Simulation summary

| Compound | Space group | experiment | Theory | Remark | Result |
|---|---|---|---|---|---|
| ordered Hf0.5Zr0.5O2 | I-4m2, no. 119 | - | PET-OMat-S (machine-learned potential) | - | Voigt–Reuss–Hill shear modulus 51.26 GPa; Hill Young's modulus E_H 140.4 GPa; elastic constant C11 337.8 GPa; elastic constant C12 99.84 GPa; elastic constant C13 132.3 GPa; elastic constant C33 226.1 GPa |
| Sc2YAlO6 | P-6m2 | - | SevenNet-0 (machine-learned potential) | - | Voigt–Reuss–Hill shear modulus 52.52 GPa; Hill Young's modulus E_H 141.3 GPa; elastic constant C11 219.2 GPa; elastic constant C12 144.1 GPa; elastic constant C13 98.02 GPa; elastic constant C33 247.4 GPa |
| YZrPt2 | Amm2, no. 38 | - | SevenNet-0 (machine-learned potential) | - | Voigt–Reuss–Hill shear modulus 21.59 GPa; Hill Young's modulus E_H 61.12 GPa; Poisson's ratio ν_H in the Hill approximation 0.415; polycrystalline longitudinal sound velocity 3.626 km s⁻¹; v_t (polycrystal) 1.381 km s⁻¹; Debye temperature derived from elastic moduli 169.3 K |
| tritin tetranitride (Sn3N4) | I-43d, no. 220 | Sn3N4 (γ, spinel, Fd-3m): shear modulus 64 GPa (nanoindentation) | DFT-PBE | - | Voigt–Reuss–Hill shear modulus 43.65 GPa; Hill Young's modulus E_H 111.0 GPa; elastic constant C11 107.1 GPa; elastic constant C12 67.89 GPa; elastic constant C44 73.93 GPa |
| Li2NiH4 | I4/mmm, no. 139 | - | DFT-r2SCAN | - | Voigt–Reuss–Hill shear modulus 16.00 GPa; Hill Young's modulus E_H 41.50 GPa; elastic constant C11 99.39 GPa; elastic constant C12 3.91 GPa; elastic constant C13 5.82 GPa |
| Ti5MoC6 | C2/m, no. 12 | - | GFN1-xTB (tight binding) | - | Voigt–Reuss–Hill shear modulus 136.9 GPa; Hill Young's modulus E_H 348.0 GPa; Poisson's ratio ν_H in the Hill approximation 0.271; polycrystalline longitudinal sound velocity 8.718 km s⁻¹; v_t (polycrystal) 4.888 km s⁻¹; Debye temperature derived from elastic moduli 755.9 K |
| InAl2AsSb2 | I-4m2, no. 119 | - | PET-MAD-S 1.6 (machine-learned potential) | - | Voigt–Reuss–Hill shear modulus 27.29 GPa; Hill Young's modulus E_H 69.78 GPa; elastic constant C11 94.22 GPa; elastic constant C12 23.68 GPa; elastic constant C13 40.05 GPa; elastic constant C33 76.67 GPa |
| perovskite-type RbNbO3 | Amm2 | - | DFT-PBEsol | - | Voigt–Reuss–Hill shear modulus 51.32 GPa; Hill Young's modulus E_H 132.7 GPa; Poisson's ratio ν_H in the Hill approximation 0.293; polycrystalline longitudinal sound velocity 5.597 km s⁻¹; v_t (polycrystal) 3.029 km s⁻¹ |
| PtAg6CuAl8 | Pmmm, no. 47 | - | EAM (force field) | doubtful: it relaxed to a cell whose proportions differ from the given one's by over 8% | Voigt–Reuss–Hill shear modulus 32.89 GPa; Hill Young's modulus E_H 88.85 GPa |
| Hg2SnSe2Te | I4/mmm, no. 139 | - | MACE-MPA-0 (machine-learned potential) | - | Voigt–Reuss–Hill shear modulus 16.82 GPa; Hill Young's modulus E_H 45.34 GPa; elastic constant C11 66.31 GPa; elastic constant C12 38.77 GPa; elastic constant C13 38.89 GPa; elastic constant C33 82.77 GPa |
| La2NiAlO6 | P4/mmm, no. 123 | - | CHGNet 0.3.0 (machine-learned potential) | - | Voigt–Reuss–Hill shear modulus 71.17 GPa; Hill Young's modulus E_H 184.7 GPa; elastic constant C11 264.1 GPa; elastic constant C12 111.7 GPa; elastic constant C13 101.7 GPa; elastic constant C33 218.2 GPa |
| AuGa2 | Fm-3m, no. 225 | - | CHGNet 0.3.0 (machine-learned potential) | - | Voigt–Reuss–Hill shear modulus 3.82 GPa; Hill Young's modulus E_H 11.25 GPa; elastic constant C11 74.60 GPa; elastic constant C12 68.75 GPa; elastic constant C44 4.56 GPa; Poisson's ratio ν_H in the Hill approximation 0.473 |
| ordered Cd0.5Mg0.5F2 | Cmmm, no. 65 | - | DFT-PBEsol | - | Voigt–Reuss–Hill shear modulus 30.98 GPa; Hill Young's modulus E_H 83.71 GPa; Poisson's ratio ν_H in the Hill approximation 0.351; polycrystalline longitudinal sound velocity 5.482 km s⁻¹; v_t (polycrystal) 2.626 km s⁻¹ |
| rock-salt LaAs | Fm-3m | - | RPBE | - | Voigt–Reuss–Hill shear modulus 38.15 GPa; Hill Young's modulus E_H 94.69 GPa; elastic constant C11 136.4 GPa; elastic constant C12 23.11 GPa; elastic constant C44 29.13 GPa |
| LuInGa2O6 | Cm, no. 8 | - | MACE-MPA-0 (machine-learned potential) | - | Voigt–Reuss–Hill shear modulus 55.99 GPa; Hill Young's modulus E_H 145.6 GPa; Poisson's ratio ν_H in the Hill approximation 0.301; polycrystalline longitudinal sound velocity 5.289 km s⁻¹; v_t (polycrystal) 2.824 km s⁻¹; Debye temperature derived from elastic moduli 405.5 K |
| 2H-stannic sulfide | P-3m1, no. 164 | - | optB88-vdW | - | Voigt–Reuss–Hill shear modulus 22.54 GPa; Hill Young's modulus E_H 56.41 GPa; elastic constant C11 116.1 GPa; elastic constant C12 31.63 GPa; elastic constant C13 19.65 GPa |